hexagonal germanium dioxide(0001) slab, 11.3-Å-thick slab
functional: LDA
CBM depth below vacuum: 5.53 eV

trigonal Ga2AlP3(11-20) slab in P3m1, trigonal, 3.8-Å-thick slab
functional: PBE
CBM depth below vacuum: 3.77 eV